First-principles data

| crystal | space group | system | method | remark | result |
|---|---|---|---|---|---|
| fluorine-terminated m-HfO2(001) with a bridging F density of 7.6 nm⁻² | - | surface F atom (bonded to Hf; 0.9 Å above the adsorbate-free surface's top heavy atom) beside reacted F2 (split into 2 × F (on Hf)), adsorbate coverage of 0.95 per nm² | PBEsol ΔSCF on r2SCAN+rVV10 geometries | its lab check passed, but had no case like this; one of several forms of this termination; the surface is metastable, as it has a lower form; other products may be lower | core-level F 1s binding energy (from the vacuum level of the adsorbate-free surface, calibrated to one measured line) 690.37 eV |
| bare Si(111), with adatoms and rest atoms (2×2) | - | etch step CH3Cl(g) → CH3 (on 1 Si) + Cl (on 1 Si) (CH3Cl breaking its C-Cl bond), 1.54 nm² cell | transition-state theory on HSE06-D3(BJ)//r2SCAN+rVV10 | not checked against measurements | log10 of the rate of crossing the barrier in s⁻¹ (from the gas at 1 Torr, per free site, 25 °C) 0.9; log10 of the rate of crossing the barrier in s⁻¹ (from the gas at 1 Torr, per free site, 250 °C) 1.3; log10 of the rate of crossing the barrier in s⁻¹ (from the gas at 1 Torr, per free site, 600 °C) 1.8; log10 of the rate constant of crossing the barrier in s⁻¹ (from the adsorbed state, 25 °C) 4.4; log10 of the rate constant of crossing the barrier in s⁻¹ (from the adsorbed state, 250 °C) 7.4; log10 of the rate constant of crossing the barrier in s⁻¹ (from the adsorbed state, 600 °C) 9.0 |
| B diffusion along the Σ11 (332)[1-10] symmetric tilt grain boundary in bcc W | - | - | DFT-PBEsol | the same calculation in r2SCAN missed its lab check | energy of the substitutional B above the most stable state of B there 1.08 eV; energy of the interstitial B above the most stable state of B there 0.00 eV |
| RuSi | Pm-3m, #221 | vacancy-mediated migration of Ge, Ru-site substitutional–vacancy pair, vacancy also on the Ru site | PBEsol on r2SCAN geometries | the same calculation in r2SCAN missed its lab check; may not be converged with the cell's size; an upper bound | activation energy of diffusion at a fixed vacancy concentration 2.89 eV |
| substrate-free film of 10 cation planes cut parallel to (110) from a halite-type AlN crystal (Fm-3m) | - | cell: 2×2, cell area: 46 Å², HF uptake: 2 per face per cell | r2SCAN+rVV10 | not checked against measurements | surface energy (mean of both faces, relative to the crystal and free HF at 0 K) 0.8 J/m2; energy relative to the bulk wurtzite (P63mc) phase and free HF at 0 K 407.1 meV per cation; energy of the crystal that it was cut from relative to the bulk wurtzite (P63mc) phase 289.1 meV per cation; energy change from the bare film (per HF taken up, negative if favorable) -4.291 eV |
| non-crystalline TiSi2O6 | - | one triplet O2 molecule, at one cell's bottleneck, in a ring of 3 Ti, 4 Si and 7 O atoms, centred 2.33 Å from the nearest atom of the undisturbed glass, closest contact O to O 2.46 Å, at the transition state | r2SCAN+rVV10 | a learned potential made the glass; the search can miss sites where the gas takes an electron or reacts | Bader charge of the molecule -0.04 e; share of the free molecule's spin that stays on it 0.98; bond length in the molecule 1.226 Å; largest displacement of an atom of the glass 0.34 Å; strain energy of the glass 0.32 eV |
| vacancy on the Ga site near the interface of HfO2 and GaAs (110) | - | GaAs side of interface 2, 7.1 Å in, lower GaAs (110) face against HfO2, 4 As first neighbours | hybrid DFT (HSE06) | one site in one model; the defect moves or rebonds away from this site; this method missed its lab check; includes rebonding | mass-weighted displacement ΔQ between the charge states (+3/+1) 30.3 amu^½ Å |
| anatase TiO2 with 2 Al for Ti and 1 O vacancy in 32 formula units | - | lowest arrangement found, stress-free, space group C2/m, the ideal anatase cell's axes a ≤ b, single domain at 0 K and fixed strain | r2SCAN+rVV10 with PBEsol's Born charges and ε∞ | this method missed its lab check | permittivity between fields of ±1 MV/cm (along b) 52.2; polarization induced by 1 MV/cm (along b) 4.53 μC/cm²; energy density stored at 1 MV/cm (along b) 2.26 J/cm³ |